Q: What does rev-vdW-DF2 give for Rh(CH3CH(CH2)CH3)(PF3)2 on the mixed Al/Rh termination of RhAl(110)?
A: The maximum Rh-P bond length within the adsorbate is 2.21 angstrom and the maximum F-P bond length within the adsorbate is 1.60 angstrom.